Si2STe3 (space group Cm) by evGW0@r2SCAN -> calculated band gap 2.00 eV
TiCs₂F₄Cl₂ (space group C2/m, No. 12), under 3 GPa by BEEF-vdW (remark: without LO-TO splitting) -> highest zone-center phonon frequency 564 cm-1